Computed values

| Crystal | Symmetry | System | Functional | Atomic volume [Å3/atom] |
|---|---|---|---|---|
| Mg4IrPtAl2 | P-6m2 | -1% biaxial strain in the (0001) plane | HSE06 | 17.3 |